Calculated properties

Compound	Space group	Theory	Formation energy [eV/atom]
yttrium indium nitride (YIn11N12)	Cmc2_1, No. 36	r²SCAN+rVV10	-0.28
Sc2TiB4N	R-3m	DFT (PBEsol)	-1.25